DFT results

With r2SCAN+rVV10, we obtain for Ba2SF2(0001) (#164) a semilocal ionization energy of 4.57 eV and an electron affinity (semilocal DFT) of 0.95 eV.

With DFT-r2SCAN, we obtain for Er3Zn4Si4 (#71) an atomic volume of 17.8 Å3/atom.

Calculations on Zr2Nb3AlGeSi2 (#4) with DFT-r2SCAN yield a shear modulus G of 111 GPa and a Young's modulus of elasticity of 271 GPa.

Calculations on Ti4Ni15Si (#83) with DFT-r2SCAN yield an atomic volume of 11.2 Å3/atom.

With DFT-r2SCAN, we obtain for Cu4Al3Te7 (#36) a bulk modulus of 56 GPa.

Calculations on Hf3TaWSi3N(2-1-11) (#162) with DFT-r2SCAN yield an E_surf of 2.43 J/m2.

Calculations on PtGeSe (#198) with DFT-r2SCAN yield an E_form of -0.59 eV/atom.

With r2SCAN+rVV10, we obtain for Tl2MgS2 (#72) an E_form of -0.82 eV/atom.

Calculations on Pt4Ag3Au5 (Cm) with DFT-r2SCAN yield a D_calc of 17.49 g/cc, an energy above the convex hull of competing phases of 7 meV per atom, an E_coh per atom of 4.08 eV/atom and an electronic DOS g(EF) of 0.39 per eV per atom.

With DFT-HSE06, we obtain for NiMnFeNbO6 (#146) a calculated smallest direct gap of 2.47 eV and a calculated electronic band gap Eg with SOC included of 2.43 eV.

Calculations on Ba16SrV7I48 (#2) with r2SCAN+U+rVV10 (remark: the magnetic order is undecided) yield a magnetic moment per atom of 0.29 μB/atom.

Calculations on Ag8Zn15Al8Sn2Te31 (#1) with HSEsol yield an E_form of -0.45 eV/atom.

With band alignment in G0W0 (on r2SCAN's bands), we obtain for the (001) surface of KLiBa2Th4CO3F12 (Cmmm) an ionisation energy of the most stable surface (G₀W₀) of 2.18 eV and an E_vac − E_CBM (G_0W_0) of -2.90 eV.

With DFT-r2SCAN, we obtain for Na3BeZn2P3(112) (#63) an E_surf of 0.70 J/m2.

Calculations on LuMnB2 (Pnma) with DFT-r2SCAN yield a magnetic moment per atom of 0.00 μB/atom.

With DFT-r2SCAN, we obtain for Ta22TlGa5SnC16 (#160) a D_calc of 13.39 g/cc, an energy above the convex hull of competing phases of 30 meV per atom, an E_coh per atom of 7.63 eV/atom and an electronic DOS g(EF) of 0.30 per eV per atom.

Calculations on KScTeS (#160) with r2SCAN+rVV10 yield an E_form of -1.73 eV/atom.

Calculations on WCo6Al (#225) with DFT-r2SCAN yield a shear modulus G of 86 GPa and a Young's modulus of elasticity of 227 GPa.

With DFT-HSE06, we obtain for ordered Mg0.25Zn0.75Te0.25S0.75 (#8) a calculated energy gap of 2.89 eV.

With DFT-r2SCAN, we obtain for Sc3NiZn2N (#227) an E_form of -0.89 eV/atom.

With DFT-r2SCAN, we obtain for YBiAl2O6 (#31) a D_calc of 7.07 g/cc, an energy above the convex hull of competing phases of 53 meV per atom and an E_coh per atom of 6.00 eV/atom.

Calculations on TlIrS2 (#166) with DFT-r2SCAN yield an atomic volume of 20.5 Å3/atom.

Calculations on CdIn2Se3S (R-3m) with r2SCAN+rVV10 yield an E_form of -0.73 eV/atom.

With r2SCAN+rVV10, we obtain for ordered In0.25Ga0.75BO3 (#15) a D_calc of 5.00 g/cc, an energy above the convex hull of competing phases of 31 meV per atom and an E_coh per atom of 5.91 eV/atom.